Simulation summary

Compound  System  Functional  Remark  Result
a-InGaZnO₄ with OH coverage of 6.9 nm⁻²  surface Ga atom (bonded to 4 O, and to N of the adsorbate; 2.6 Å below the adsorbate-free surface's top heavy atom) beside intact adsorbed N2H4, adsorbed at an areal density of 0.86/nm²  r²SCAN+rVV10  one small patch, and a learned potential made the glass; the surface is metastable, as it has a lower form  Ga-O bond length (min) 1.86 Å; distance from Ga to its farthest bonded O neighbor 1.98 Å; d(Ga–N_ads) 2.12 Å
initially bare Si0.5Ge0.5(100), with buckled dimers (p(2×2)), after adsorbing 3.3 F per nm²  1.23 nm² cell  r²SCAN+rVV10  from a provisional projection; one random arrangement of the alloy  ICOHP before modification, averaged over the intact back bonds to the Ge and Si neighbors of surface Si that goes on to bind 1 added F -5.56 eV; post-modification mean ICOHP of intact back-bonds to Ge and Si at surface Si sites with 1 added F -5.23 eV
a rearranged form of bare β-Ga2O3(010), after replacing 0.7 O per nm² by S  1.37 nm² cell  r²SCAN+rVV10  -  Bader charge state (average net charge) of newly added S attached to 2 Ga -0.86 e; d_S-Ga (avg.), added S bound to 2 Ga 2.231 Å
CH₃N(CH₂)CH₂CH(CH₃)O + O → CH₃N(CH)CH₂CH(CH₃)O + OH reaction with all species adsorbed on Ni(111)  -  harmonic transition-state theory on rev-vdW-DF2  this method missed its lab check on barriers  log10 k_fwd (s⁻¹ per site, unit coverages) at 200 °C 1.5; log10 k_fwd (s⁻¹ per site, unit coverages) at 300 °C 3.6; log10 k_fwd (s⁻¹ per site, unit coverages) at 400 °C 5.1; common logarithm of the rate constant of the back reaction in s⁻¹ per site, at 300 °C and unit coverages 3.2